Calculated properties

* Ca7LaPt2 (C2/m), wavelength: 633, thickness: 10: r2SCAN, for the best-conducting or the mean polarisation (remark: above a zero of ε1 at 3.39 eV that is too damped to count) lowest plasmon resonance energy (max-conductivity or avg. polarization) 9.89 eV
* Li5Zn2Ni3In5O15 (C2): r2SCAN bulk modulus B 145 GPa
* AgScSe2 (I41/amd), (100) surface: r2SCAN E_surf 0.37 J/m^2
* GeSe (Cmc21), (100) surface: r2SCAN+rVV10 E_surf 0.25 J/m^2
* C5H8ON2F4 (C2/c): HSE06+D3 enthalpy of formation -0.24 eV per atom
* RbCdAsTe3 (Pmn21): r2SCAN total magnetic moment per atom 0.00 μB/atom
* NiSiTe (Pbca): r2SCAN bulk modulus B 103 GPa
* Li3Mg2Si5 (P4/mmm): r2SCAN volumetric mass density 2.29 g/cm^3, decomposition energy ΔEd (compound minus competing phases) 188 meV per atom, E_coh per atom 3.15 eV per atom, total density of states (TDOS) at EF 0.24 per eV per atom
* MgWC2 (R-3m): r2SCAN median-to-maximum ratio of the plasma frequencies along the three principal axes 1, solar absorptance of a flat surface 50 %, visible light transmittance of a film 10 nm thick 31 %, −ε′/ε″ (633 nm) 0.15, power reflection coefficient at 633 nm 52 %, absolute reflectance anisotropy between polarizations at 633 nm 33 points
* Be9O6N2 (P63/mmc), temperature: 300, grain: 20: Boltzmann equation in r2SCAN r2SCAN BTE lattice thermal conductivity at room temperature, averaged over x, y and z 112.10 W m⁻¹ K⁻¹, average phonon linewidth-to-frequency ratio at room temperature from the Boltzmann transport equation with r2SCAN 0.33 %, off-diagonal share of the lattice thermal conductivity at room temperature from r2SCAN Boltzmann transport 1.07 %, r²SCAN κl,avg at room temperature and grain size d = 20 nm 29.9 W m⁻¹ K⁻¹
* MgZnGe2As4 (I-4): r2SCAN+rVV10 average volume per atom 23.4 Å³ per atom
* CsHf3SnBi4 (P6/mmm): r2SCAN average volume per atom 34.0 Å³ per atom
* Mn2RhO6 (P42/mnm): r2SCAN+U with the gap of HSE06, with independent particles thin-film extinction coefficient (k) at λ = 365 nm 1.42, film refractive index at 365 nm 3.39
* Cs2ZnSnTe4 (C2/c), temperature: 300: Boltzmann equation in PET-MAD, on a structure that the potential relaxed and DFT didn't off-diagonal share of the lattice thermal conductivity at room temperature in an MLIP-based BTE calculation 41.00 %, 4ph share of the total scattering rate of heat-carrying phonons at room temperature (phonon BTE with an ML potential) 14.0 %, κ-weighted median phonon MFP (MLIP, BTE, 300 K) 12.8 nm, aa component of the lattice thermal conductivity tensor at room temperature (phonon Boltzmann equation, ML interatomic potential) 0.30 W m⁻¹ K⁻¹, lattice contribution to the thermal conductivity along b at room temperature (Boltzmann transport, ML interatomic potential) 0.30 W m⁻¹ K⁻¹, lattice contribution to the c-axis thermal conductivity at room temperature from Boltzmann transport theory with a machine learning potential (MLP) 0.18 W m⁻¹ K⁻¹
* Na2BiSbSe4 (C2): r2SCAN, of the electrons alone, at long wavelengths n_max − n_min 0.636, refr. index 3.184
* Mn3Fe3Si2 (R3m): r2SCAN+DMFT at 600 K with a fixed double counting sensitivity of the electrical resistivity to a factor-of-ten decrease in the assumed scattering rate 16 %, paramagnetic-state power factor at 600 K from dynamical mean-field theory 0.5 μW/(cm K²), κe(600 K) from paramagnetic DMFT 9.9 W m⁻¹ K⁻¹
* monoclinic LaVO4, temperature: 600: r2SCAN+U largest principal value of the r2SCAN+U BTE lattice thermal conductivity tensor at 600 K 1.63 W m⁻¹ K⁻¹, average κL at 600 K without isotope scattering (r2SCAN+U, phonon BTE) 1.45 W m⁻¹ K⁻¹, relative weight of four-phonon processes in the scattering of heat-conducting phonons at 600 K (r2SCAN+U Boltzmann transport) 16.1 %, phonon mean free path at 50% cumulative lattice thermal conductivity at 600 K (BTE, r2SCAN+U) 4.2 nm, κph,a (600 K, r2SCAN+U BTE) 1.32 W m⁻¹ K⁻¹, b-axis κL at 600 K from the phonon BTE with r2SCAN+U 1.39 W m⁻¹ K⁻¹
* CuAlSi2P4 (I-4): MPB, on r2SCAN with the gap of HSE06 min. pitch of two adjacent waveguides operating at 1310 nm 956 nm
* KDy2CuO4 (P63/mmc): r2SCAN+U ω_max(Γ) without LO-TO splitting 723 cm⁻¹, strongest IR peak intensity normalized to the sum of all IR intensities 68 %, IR intensity of the strongest mode 3103 km/mol per formula unit, total IR intensity per unit volume 36.43 km/mol per Å³, wavenumber of the most intense infrared absorption band 269 cm⁻¹
* AlSiCN (Pmn21): r2SCAN bulk modulus B 218 GPa
* Al7Sb9 (R3m): r2SCAN+rVV10 average volume per atom 29.6 Å³ per atom
* Ca4CrV3O12 (P-1): r2SCAN+U bulk modulus B 190 GPa
* Co (Fm-3m): r2SCAN, quasi-harmonic to first order r2SCAN-calculated average linear thermal expansivity at room temperature 8.5 ×10⁻⁶ K⁻¹, mean αL (r²SCAN, 300–1000 K) 9.0 ×10⁻⁶ K⁻¹, average Grüneisen parameter at room temperature (r2SCAN) 1.47, (∂P/∂T)_V at room temperature (r2SCAN) 5.24 MPa/K [observed: linear thermal expansion coefficient 12.3 10⁻⁶/K (cubic, 298 K); Co (P63/mmc): Grüneisen parameter 1.87 (298 K, from expansion, compressibility and heat capacity)]
* Pd3P4S2 (P21/c), wavelength: 630, thickness: 500, diameter: 5, bias: 0, gap: HSE06, bands: semilocal: HSE06, with r2SCAN's spin-orbit correction theoretical photodiode band gap 1.64 eV
* Ag6PbSnGe6Si2P12 (Cm): HSE06 theoretical minimum direct band gap 0.87 eV
* (BF3)(SOClF)(CF4)2 (P1), (211) surface: r2SCAN+D4 E_surf 0.06 J/m^2
* TaO(AsO4) (Pnma): HSE06 total magnetic moment per atom 0.00 μB/atom
* ZnHfF6 (Fm-3m): PBE0 (remark: without LO-TO splitting) highest-frequency Γ mode without LO–TO splitting 670 cm⁻¹
* K3Bi2InS6 (R3m): r2SCAN+rVV10 enthalpy of formation -0.92 eV per atom
* BeTa2O6 (P42/mnm): r2SCAN total magnetic moment per atom 0.00 μB/atom
* La2Bi12O14(TeO3)4TeSe2 (Fmm2), (100) surface: r2SCAN+rVV10 E_surf 0.29 J/m^2
* TbTa4Fe10Al5 (I4/mmm), double counting: fixed, bands: r2scan, kelvin: 600: r2SCAN+DMFT at 600 K with a fixed double counting (remark: with mostly assumed scattering) κe(600 K) from paramagnetic DMFT 6.1 W m⁻¹ K⁻¹